First-principles data

| formula | space group | case | functional | lowest optical phonon at the zone centre (negative if imaginary) [cm⁻¹] |
|---|---|---|---|---|
| TiVC2 | P4/mmm | - | MACE-MPA-0 (machine-learned potential) | 241.3 |
| BaAlSiH | P3m1 | +2% biaxial strain in the (10-10) plane | PET-OMAD-S+D3(BJ) (machine-learned potential) | 141.2 |